Calculated properties

compound & space group & case & theory & remark & binding energy to the dislocation in charge state +1 (positive = attractive) [eV] \\
\hline
SiC & P63mc & P on C's site at the Si core of the basal 30° Shockley partial, 4H polytype, Burgers vector 1/3⟨1-100⟩, line along ⟨11-20⟩, glide plane (0001), core structure: glide set, with its core atoms paired along the line, one defect per 12.3 Å of line & HSE06 on r2SCAN geometries & the same calculation in r2SCAN missed its lab check in Si & 0.97 \\